DFT results

At the DFT (r2SCAN) level, monoclinic Au5Ge (space group C2, monoclinic) shows a reflectivity for light of wavelength 450 nm of 56 %, a reflectivity for light of wavelength 550 nm of 68 %, a reflectivity for light of wavelength 633 nm of 70 % and a reflectivity for light of wavelength 650 nm of 70 %. According to DFT (r2SCAN), monoclinic Th2OsAg (space group P21/m, monoclinic) has a reflectivity for light of wavelength 450 nm of 53 %, a reflectivity for light of wavelength 550 nm of 53 %, a reflectivity for light of wavelength 633 nm of 53 % and a reflectivity for light of wavelength 650 nm of 54 %. According to DFT (r2SCAN), hexagonal Ti6AlGe (space group P-6m2, hexagonal) has a reflectivity for light of wavelength 450 nm of 53 %, a reflectivity for light of wavelength 550 nm of 58 %, a reflectivity for light of wavelength 633 nm of 55 % and a reflectivity for light of wavelength 650 nm of 54 %. According to DFT (r2SCAN), monoclinic Ca2RhZn (space group P21/m, monoclinic) has a reflectivity for light of wavelength 450 nm of 51 %, a reflectivity for light of wavelength 550 nm of 52 %, a reflectivity for light of wavelength 633 nm of 55 % and a reflectivity for light of wavelength 650 nm of 56 %. According to DFT (r2SCAN), monoclinic MgCu3P2 (space group C2/m, monoclinic) has a reflectivity for light of wavelength 450 nm of 43 %, a reflectivity for light of wavelength 550 nm of 42 %, a reflectivity for light of wavelength 633 nm of 41 % and a reflectivity for light of wavelength 650 nm of 41 %. At the DFT (r2SCAN) level, monoclinic Pd8In2Sn (space group C2/m, monoclinic) shows a reflectivity for light of wavelength 450 nm of 52 %, a reflectivity for light of wavelength 550 nm of 56 %, a reflectivity for light of wavelength 633 nm of 59 % and a reflectivity for light of wavelength 650 nm of 60 %. At the DFT (r2SCAN) level, WRh2Zn (space group P4/mmm) shows a reflectivity for light of wavelength 450 nm of 60 %, a reflectivity for light of wavelength 550 nm of 56 %, a reflectivity for light of wavelength 633 nm of 59 % and a reflectivity for light of wavelength 650 nm of 60 %. At the DFT (r2SCAN) level, Sr2RuCuN (space group P4/mmm) shows a reflectivity for light of wavelength 450 nm of 53 %, a reflectivity for light of wavelength 550 nm of 50 %, a reflectivity for light of wavelength 633 nm of 50 % and a reflectivity for light of wavelength 650 nm of 51 %. According to DFT (r2SCAN), ScSn5 (space group Cmmm) has a reflectivity for light of wavelength 450 nm of 71 %, a reflectivity for light of wavelength 550 nm of 74 %, a reflectivity for light of wavelength 633 nm of 74 % and a reflectivity for light of wavelength 650 nm of 75 %. According to DFT (r2SCAN), ScRu2Sn (space group Fm-3m) has a reflectivity for light of wavelength 450 nm of 38 %, a reflectivity for light of wavelength 550 nm of 52 %, a reflectivity for light of wavelength 633 nm of 48 % and a reflectivity for light of wavelength 650 nm of 47 %. At the DFT (r2SCAN) level, tetragonal DyB2C2 (space group P4/mbm, tetragonal) shows a reflectivity for light of wavelength 450 nm of 21 %, a reflectivity for light of wavelength 550 nm of 22 %, a reflectivity for light of wavelength 633 nm of 46 % and a reflectivity for light of wavelength 650 nm of 47 %. According to DFT (r2SCAN), cubic NbPtCuZn (space group F-43m, cubic) has a reflectivity for light of wavelength 450 nm of 46 %, a reflectivity for light of wavelength 550 nm of 55 %, a reflectivity for light of wavelength 633 nm of 61 % and a reflectivity for light of wavelength 650 nm of 63 %. At the DFT (r2SCAN) level, orthorhombic SrRuIn4 (space group Pmma, orthorhombic) shows a reflectivity for light of wavelength 450 nm of 52 %, a reflectivity for light of wavelength 550 nm of 57 %, a reflectivity for light of wavelength 633 nm of 55 % and a reflectivity for light of wavelength 650 nm of 54 %. At the DFT (r2SCAN) level, orthorhombic ordered Ba0.5Ca0.5Cu5 (space group Pmmm, orthorhombic) shows a reflectivity for light of wavelength 450 nm of 53 %, a reflectivity for light of wavelength 550 nm of 58 %, a reflectivity for light of wavelength 633 nm of 64 % and a reflectivity for light of wavelength 650 nm of 66 %. At the DFT (r2SCAN) level, Sc2RuAl3 (space group R-3m) shows a reflectivity for light of wavelength 450 nm of 49 %, a reflectivity for light of wavelength 550 nm of 50 %, a reflectivity for light of wavelength 633 nm of 54 % and a reflectivity for light of wavelength 650 nm of 54 %. At the DFT (r2SCAN) level, monoclinic Y3Au2Ge4 (space group C2/m, monoclinic) shows a reflectivity for light of wavelength 450 nm of 46 %, a reflectivity for light of wavelength 550 nm of 47 %, a reflectivity for light of wavelength 633 nm of 52 % and a reflectivity for light of wavelength 650 nm of 52 %.